- Mg₂PCl (P6̄m2, hexagonal): PET-OMAD-S+D3(BJ) (machine-learned potential) mean atomic volume 22 Å3/atom
- Si3GeC4 (P-43m): DFT (r2SCAN) mean atomic volume 11 Å3/atom